DFT results

SbO (space group Pm-3m) / MACE-MPA-0 (machine-learned potential) / K0 120 GPa
Zn₃SSe₂ (space group P3m1, trigonal) / DFT-PBE / unit-cell edge length a 3.988 angstrom / unit cell dimension c 9.775 angstrom / density 4.763 g/cc / avg. NN distance rNN 2.418 angstrom